Computed values

| Compound | Space group | Method | Result |
|---|---|---|---|
| Au2AsS2 | P-1 | r2SCAN+rVV10 | density 7.38 g/cm3; energy above the lowest-energy combination of other phases 69 meV/atom; E_coh 3.41 eV atom⁻¹ |
| U4ON3 | R-3m | r2SCAN | formation enthalpy -1.78 eV atom⁻¹ |
| U4Ir7Si6 | Im-3m | r2SCAN | V/N 16.9 A^3/atom |
| AgBi2O2I3 | P4/nmm | r2SCAN+rVV10 | density 7.53 g/cm3; energy above the lowest-energy combination of other phases 15 meV/atom; E_coh 3.17 eV atom⁻¹ |
| CsFeO | I4/mmm | r2SCAN+U | net magnetic moment μ 0.00 μB per atom |
| TlNbO3 | I41md | HSE06 | calculated bandgap 1.37 eV |
| LiCu2TaSe4 | P-42m | vdW-DF-cx | formation enthalpy -0.61 eV atom⁻¹ |
| YCrTeO6 | P-31c | r2SCAN+U | density 5.48 g/cm3; energy above the lowest-energy combination of other phases -15 meV/atom |
| Sr2(CN2)Cl2 | C2/m | PBE | calculated bandgap 4.22 eV |
| NaBa3AgTe3 | Pm-3m | r2SCAN | V/N 41.4 A^3/atom |
| Y3BC3 | P4/mmm | r2SCAN | V/N 15.3 A^3/atom |
| P2NH3S2 | P1 | r2SCAN+D4 | net magnetic moment μ 0.00 μB per atom |